crystal, symmetry, system, method, remark, result
MnAlF5 (manganese aluminum fluoride), Immm, -, HSE06 hybrid DFT, doubtful: two programs disagree under PBEsol, longest distance from F to its first shell of neighbours 2.019 Å
CsBi2F7 (cesium bismuth fluoride), Cmmm, -, HSE06 hybrid DFT, -, longest distance from F to its first shell of neighbours 2.346 Å
ZnN2F2, C2/m, -, rVV10, -, longest distance from F to its first shell of neighbours 2.092 Å
SrMoF6 (strontium molybdenum fluoride), C2/m, biaxially strained by +0.75% in the (100) plane, DFT (PBEsol), -, longest distance from F to its first shell of neighbours 1.973 Å; strain normal to the (100) plane -0.962 %
Ag3SiF7, Cm, biaxially strained by +1.5% in the (100) plane, DFT (PBEsol), -, longest distance from F to its first shell of neighbours 2.218 Å; strain normal to the (100) plane -1.645 %
Ca2HgF6 (calcium mercury fluoride), Immm, biaxially strained by +1.2% in the (001) plane, r2SCAN meta-GGA, -, longest distance from F to its first shell of neighbours 2.839 Å; strain normal to the (001) plane -1.225 %
K2CoF2Br2, C2/m, -1% biaxial strain in the (001) plane, HSE06 hybrid DFT, -, longest distance from F to its first shell of neighbours 1.920 Å; strain normal to the (001) plane 0.929 %
TlSbF4, C2, biaxially strained by +2% in the (001) plane, HSE06 hybrid DFT, -, longest distance from F to its first shell of neighbours 2.067 Å